DFT results

r2SCAN meta-GGA run on Sn2Si5C (Pm), neutral Si-on-C antisite, 32-atom cell finished: mean outward shift of the defect site's first shell of neighbours = 0.316 Å, largest shift of a host atom = 0.354 Å
r2SCAN meta-GGA run on Sr8AuP5 (I-4), neutral P vacancy (site 1 of 2), 28-atom cell finished: mean outward shift of the defect site's first shell of neighbours = 0.104 Å, largest shift of a host atom = 0.153 Å